Calculated properties

Fe₅O₇ in Cm was studied in r2SCAN+U, where its average volume per atom equals 9.8 Å^3/atom.
LiZnPO₄ in R3 was studied in GW (G₀W₀@r2SCAN), where its theoretical electronic band gap equals 7.75 eV.
Cs2TiSiS6 in P-1 was studied in hybrid DFT (HSE06), where its theoretical electronic band gap equals 1.29 eV.
Within hybrid DFT (HSE06), Zn₃Sn₃As₂P₄ in Cm is found to have a theoretical min. direct gap of 0.22 eV.
LaAc₂MnO in P4/mmm was studied in DFT (r2SCAN), where its average volume per atom equals 28.6 Å^3/atom.
Within DFT (PBE), MoNi₈ in I4/mmm is found to have an average volume per atom of 11.3 Å^3/atom.
Mg₂MnH₇ in Cmme was studied in DFT (r2SCAN), where its net spin moment equals 0.00 μB per atom.
Within DFT (PBE), Cs₂GeP₂ in Ibam is found to have a net spin moment of 0.00 μB per atom.
Within DFT (PBE), CrV₂N₃ in R3̄m is found to have a rigidity modulus of 234 GPa and a modulus of elasticity of 561 GPa.
Cr₂H₂F₃ in C2/c was studied in DFT (r2SCAN), where its current spin polarization along the optimal direction equals 0.0 %, its maximum altermagnetic splitting ΔE_max equals 0.00 eV, its mean altermagnetic band splitting equals 0.000 eV and its altermagnetic (AM) stabilisation energy ΔE = min(E_non-AM) − min(EAM) equals -17.8 meV per magnetic atom.
Within DFT (r2SCAN), Sc₂Si₂B in Immm is found to have a mass density of 3.50 g/cm³, a decomposition energy (negative if stable) of 371 meV atom⁻¹, a cohesion energy of 5.14 eV per atom and a DOS at EF of 0.29 per eV per atom.
K₂Be₃SiAs₄ in Cm was studied in DD-RSH-CAM with spin-orbit coupling, where its theoretical minimum direct energy gap less the fundamental gap with the dielectric-dependent range-separated hybrid DD-RSH-CAM equals 0.00 eV.
SrCd₂I₆ in P3̄1m was studied in r2SCAN+rVV10, where its average volume per atom equals 39.3 Å^3/atom.
Within DFT (r2SCAN), RhZnPb in Pnma is found to have a rigidity modulus of 39 GPa and a modulus of elasticity of 104 GPa.
Within r2SCAN+U+rVV10, Cs₆Fe₂Cl₇F₅ in P4/mmm is found to have a formation energy of -2.30 eV per atom.
Within r2SCAN+rVV10, cristobalite-type BAsO₄ is found to have a net spin moment of 0.00 μB per atom.